LAK ΔSCF on r²SCAN geometries gives a Mo atom (bonded to 1 O at 2.38 Å, 1 B at 2.44 Å and 9 Mo at 2.61 to 3.19 Å; bonded to the added B; in the electrode's outer plane) at interstitial B (1.7 Å into the amorphous SiO2 from the electrode's outer plane) in a stack of amorphous SiO<sub>2</sub> film with Mo(110) top and bottom electrodes and 1.8 × 10¹⁴ cm⁻² of extra oxygen (remark: atoms' shifts narrowly missed their lab check; one small model of the interface; the stack has a lower, rebuilt form; includes a wider rearrangement of the stack) a Mo 3d chemical shift relative to the same atom in the absence of the defect of -0.30 eV. PBEsol ΔSCF on r²SCAN geometries predicts that the C-W pair (C<sub>S</sub>–W<sub>Mo</sub>) in molybdenite (MoS<sub>2</sub>) (space group P6<sub>3</sub>/mmc, no. 194) (2H polytype, at the measured lattice, charge 0, atom: Mo with 1 C at 2.02 Å and 5 S at 2.41 to 2.44 Å, 2.0 Å from the defect) (remark: such values missed their lab check, which had only other elements) has a Mo 3d binding energy shift with respect to the pristine bulk of -0.17 eV.